Computed values

When Ni on Mo's site in 2H-MoSe2 (P63/mmc) is calculated with DD-RSH-CAM, the nearest-neighbour distance dNN of Ni (neighbour: Se), charge 0 is 2.49 Å, the displacement of Ni from the lattice site in charge state 0 is 0.19 Å, the nearest-neighbour distance dNN of Ni (neighbour: Se), charge -1 is 2.54 Å, the displacement of Ni from the lattice site in charge state -1 is 0.05 Å, the nearest-neighbour distance dNN of Ni (neighbour: Se), charge -2 is 2.43 Å and the displacement of Ni from the lattice site in charge state -2 is 0.42 Å.